DFT results

Compound & Symmetry & Functional & Result \\
\hline
HfZrSb & Pnma & r2SCAN & occupation n_5d per Hf atom 3.3; occupied Hf 5d band center relative to the Fermi level -1.68 eV; occupation n_4d per Zr atom 3.2; occupied Zr 4d band center relative to the Fermi level -1.72 eV; occupation n_5s per Sb atom 1.4; occupied Sb 5s band center relative to the Fermi level -10.35 eV \\
FePd$_6$Ag & P4/mmm & r2SCAN & occupation n_3d per Fe atom 6.3; occupied Fe 3d band center relative to the Fermi level -3.99 eV; occupation n_4d per Pd atom 9.3; occupied Pd 4d band center relative to the Fermi level -2.63 eV; occupation n_4d per Ag atom 9.8; occupied Ag 4d band center relative to the Fermi level -4.35 eV \\